Simulation summary

| crystal | case | theory | remark | on-site IFC of Rh (softest axis) [eV/Å²] | intermediate principal on-site spring constant k_mid of rhodium [eV/Å²] | maximum principal value of the onsite force-constant tensor Φ_ii of the rhodium atom [eV/Å²] |
|---|---|---|---|---|---|---|
| zincblende GeSi | Rh at the Ge position, ordered structure, neutral charge state with 1 unpaired electron | HSE06 hybrid DFT | rough, as its electronic state depends on the k-points | 13.3 | 13.3 | 16.4 |